Computed values

Calculations on fcc Cu asymmetric Σ75 grain boundary (3 -4 0)/(2 -11 10) (52.2°) with interstitial H (position 18 in the MLIP stability order of 151 sites (most stable = 1), coverage of 1.04 solute atoms per nm²) with r2SCAN (remark: may depend on the cell's size) yield a d_min(H-Cu) of 1.70 Å, a Bader charge on the hydrogen solute of -0.26 e and a V_Vor of solute H of 8.1 Å³.